formula & symmetry & functional & result \\
\hline
monoclinic Pb$_{8}$In$_{15}$SbO$_{40}$ & Cm, #8 & HSE06 & theoretical bandgap energy 0.0 eV \\
trigonal Mg$_{3}$Se$_{2}$S & P$\bar{3}$m1, #164 & r2SCAN+rVV10 & bulk modulus B$_{0}$ 72 GPa \\
CaTi2SnO6 & Pmc21 & r2SCAN & magnetization M 0.0 μ_B/atom \\
orthorhombic Ba$_{4}$ZnSi$_{3}$ & Pmm2, #25 & r2SCAN & volumetric mass density 4.40 g/cm3; signed distance to the hull of all other phases (positive above) 50 meV atom⁻¹; cohesive energy 3.38 eV per atom; density of states at the Fermi level 0.28 per eV per atom \\
rhombohedral CuGe$_{64}$ & R$\bar{3}$m, #166 & PBEsol & enthalpy of formation 0.0 eV per atom \\
Ti2Ni3Cu3 & R32 & revTPSS & cell volume per atom 12 Å³ per atom \\
monoclinic K$_{2}$B$_{2}$Se$_{7}$ & C2/c, #15 & HSE06 & theoretical bandgap energy 2.7 eV \\
orthorhombic PbHfO$_{3}$(001) surface & Pbam, #55 & HSE06, as a correction to r2SCAN & EA (HSE06) 1.32 eV; IP (HSE06) 5.23 eV \\